Calculated properties

With DFT-r2SCAN, we obtain for a Zn atom (bonded to 5 O; 3.39 Å from the defect) at an O vacancy (charge +2; the missing O was bonded to 2 Ga and 1 Zn; nearest metals Ga at 2.3 Å, Zn at 2.6 Å, Ga at 3.0 Å, Ga at 3.4 Å and Zn at 3.4 Å) in amorphous InGaZnO$_{4}$ (remark: such values missed their lab check; a learned potential made the glass) a nuclear quadrupole coupling constant C_Q of ⁶⁷Zn of -17.1 MHz and an electric field gradient asymmetry parameter of 0.63.